Computed values

methylated a-SiO$_2$ slab modeling SiOCH, bearing 2.8 Si-CH$_3$ groups and 1.4 OH groups per nm², reaction O-H* + Si2H6 → O-SiH2(SiH3)* + H2, surface cell area 1.45 nm², p = 10 Pa
functional: transition-state theory on rev-vdW-DF2//r2SCAN+rVV10
remark: this method missed its lab check on sticking probabilities; one patch of a glass that a learned potential made; the slab may have a lower form
activation energy of the reaction from the adsorbed state, from the local Arrhenius slope at 250 °C: 1.49 eV
decadic logarithm of the rate coefficient in s⁻¹ for reaction out of the adsorbed state at 250 °C: -2.9
lg(k$_{rev}$/s⁻¹), T = 250 °C: -11.1
log10 of the reactive sticking probability at 250 °C: -15.2